[ωB97M-V//ωB97X-D3(BJ)] ligand redistribution ReF6(g) + Al(C2H5)3(g) → Re(C2H5)F5(g) + Al(C2H5)2F(g): ratio of the Eckart tunneling-corrected to the uncorrected rate constant for the highest TS at 100 °C = 1, ratio of the Eckart tunneling-corrected to the uncorrected rate constant for the highest TS at 200 °C = 1, ratio of the Eckart tunneling-corrected to the uncorrected rate constant for the highest TS at 300 °C = 1, ratio of the Eckart tunneling-corrected to the uncorrected rate constant for the highest TS at 400 °C = 1
[ωB97M-V//ωB97X-D3(BJ)] ligand redistribution Nb(CH3)3F2(g) + Al(CH3)3(g) → Nb(CH3)4F(g) + Al(CH3)2F(g): ratio of the Eckart tunneling-corrected to the uncorrected rate constant for the highest TS at 100 °C = 1, ratio of the Eckart tunneling-corrected to the uncorrected rate constant for the highest TS at 200 °C = 1, ratio of the Eckart tunneling-corrected to the uncorrected rate constant for the highest TS at 300 °C = 1, ratio of the Eckart tunneling-corrected to the uncorrected rate constant for the highest TS at 400 °C = 1
[ωB97M-V//ωB97X-D3(BJ)] protolysis reaction NbBr5(g) + (CH3)2NNH2(g) → Nb(CH3N(CH3)NH)Br4(g) + HBr(g): ratio of the Eckart tunneling-corrected to the uncorrected rate constant for the highest TS at 100 °C = 1, ratio of the Eckart tunneling-corrected to the uncorrected rate constant for the highest TS at 200 °C = 1, ratio of the Eckart tunneling-corrected to the uncorrected rate constant for the highest TS at 300 °C = 1, ratio of the Eckart tunneling-corrected to the uncorrected rate constant for the highest TS at 400 °C = 1
[ωB97M-V//ωB97X-D3(BJ)] gas-phase reaction CpTa(CO)₄ + PH3 → Ta(PH2)(CO)4 + cyclopentadiene: ratio of the Eckart tunneling-corrected to the uncorrected rate constant for the highest TS at 100 °C = 1, ratio of the Eckart tunneling-corrected to the uncorrected rate constant for the highest TS at 200 °C = 1, ratio of the Eckart tunneling-corrected to the uncorrected rate constant for the highest TS at 300 °C = 1, ratio of the Eckart tunneling-corrected to the uncorrected rate constant for the highest TS at 400 °C = 1
[ωB97M-V//ωB97X-D3(BJ)] protolytic elimination of HCl from Sn(CH3O)2Cl2 + CH3OH to form Sn(CH3O)3Cl in the gas phase: ratio of the Eckart tunneling-corrected to the uncorrected rate constant for the highest TS at 100 °C = 1, ratio of the Eckart tunneling-corrected to the uncorrected rate constant for the highest TS at 200 °C = 1, ratio of the Eckart tunneling-corrected to the uncorrected rate constant for the highest TS at 300 °C = 1, ratio of the Eckart tunneling-corrected to the uncorrected rate constant for the highest TS at 400 °C = 1
[ωB97M-V//ωB97X-D3(BJ)] gas-phase oxidative addition Ru(CH3)Cp(CO) + H2O → RuH(CH3)Cp(OH)(CO): ratio of the Eckart tunneling-corrected to the uncorrected rate constant for the highest TS at 100 °C = 1.9, ratio of the Eckart tunneling-corrected to the uncorrected rate constant for the highest TS at 200 °C = 1.5, ratio of the Eckart tunneling-corrected to the uncorrected rate constant for the highest TS at 300 °C = 1.3, ratio of the Eckart tunneling-corrected to the uncorrected rate constant for the highest TS at 400 °C = 1.2
[ωB97M-V//ωB97X-D3(BJ)] gas-phase ligand exchange Sn(CH3)4 + Si(CH3)3(N(CH3)2) → Sn(N(CH3)2)(CH3)3 + Si(CH3)4: ratio of the Eckart tunneling-corrected to the uncorrected rate constant for the highest TS at 100 °C = 1, ratio of the Eckart tunneling-corrected to the uncorrected rate constant for the highest TS at 200 °C = 1, ratio of the Eckart tunneling-corrected to the uncorrected rate constant for the highest TS at 300 °C = 1, ratio of the Eckart tunneling-corrected to the uncorrected rate constant for the highest TS at 400 °C = 1
[ωB97M-V//ωB97X-D3(BJ)] vapor-phase conversion of GeCl4 and GeH3 into GeCl3 and GeH3Cl by an abstraction mechanism: ratio of the Eckart tunneling-corrected to the uncorrected rate constant for the highest TS at 100 °C = 1.1, ratio of the Eckart tunneling-corrected to the uncorrected rate constant for the highest TS at 200 °C = 1.1, ratio of the Eckart tunneling-corrected to the uncorrected rate constant for the highest TS at 300 °C = 1, ratio of the Eckart tunneling-corrected to the uncorrected rate constant for the highest TS at 400 °C = 1
[ωB97M-V//ωB97X-D3(BJ)] gas-phase oxidative addition of HBr to RhH(CO)3 to form RhH2Br(CO)3: ratio of the Eckart tunneling-corrected to the uncorrected rate constant for the highest TS at 100 °C = 1.1, ratio of the Eckart tunneling-corrected to the uncorrected rate constant for the highest TS at 200 °C = 1.1, ratio of the Eckart tunneling-corrected to the uncorrected rate constant for the highest TS at 300 °C = 1, ratio of the Eckart tunneling-corrected to the uncorrected rate constant for the highest TS at 400 °C = 1
[ωB97M-V//ωB97X-D3(BJ)] ligand redistribution MoF5(g) + SiH2I2(g) → MoF4I(g) + SiH2FI(g): ratio of the Eckart tunneling-corrected to the uncorrected rate constant for the highest TS at 100 °C = 1, ratio of the Eckart tunneling-corrected to the uncorrected rate constant for the highest TS at 200 °C = 1, ratio of the Eckart tunneling-corrected to the uncorrected rate constant for the highest TS at 300 °C = 1, ratio of the Eckart tunneling-corrected to the uncorrected rate constant for the highest TS at 400 °C = 1
[ωB97M-V//ωB97X-D3(BJ)] ligand redistribution SiHCl3(g) + In(CH3)3(g) → SiCl3CH3(g) + InH(CH3)2(g): ratio of the Eckart tunneling-corrected to the uncorrected rate constant for the highest TS at 100 °C = 1, ratio of the Eckart tunneling-corrected to the uncorrected rate constant for the highest TS at 200 °C = 1, ratio of the Eckart tunneling-corrected to the uncorrected rate constant for the highest TS at 300 °C = 1, ratio of the Eckart tunneling-corrected to the uncorrected rate constant for the highest TS at 400 °C = 1
[ωB97M-V//ωB97X-D3(BJ)] the gas-phase abstraction Rh(EtCp)(cod) + H → Rh(cyclo[C(CH2CH2)CHCHCHCH])(cod) + H2, cod: 1,5-cyclooctadiene: ratio of the Eckart tunneling-corrected to the uncorrected rate constant for the highest TS at 100 °C = 3.7, ratio of the Eckart tunneling-corrected to the uncorrected rate constant for the highest TS at 200 °C = 2.2, ratio of the Eckart tunneling-corrected to the uncorrected rate constant for the highest TS at 300 °C = 1.7, ratio of the Eckart tunneling-corrected to the uncorrected rate constant for the highest TS at 400 °C = 1.5
[ωB97M-V//ωB97X-D3(BJ)] the gas-phase protolysis MoO2(acac)2 + HCl → MoO2(acac)Cl + Hacac, Hacac: acetylacetone (enol), acac: acetylacetonate: ratio of the Eckart tunneling-corrected to the uncorrected rate constant for the highest TS at 100 °C = 1, ratio of the Eckart tunneling-corrected to the uncorrected rate constant for the highest TS at 200 °C = 1, ratio of the Eckart tunneling-corrected to the uncorrected rate constant for the highest TS at 300 °C = 1, ratio of the Eckart tunneling-corrected to the uncorrected rate constant for the highest TS at 400 °C = 1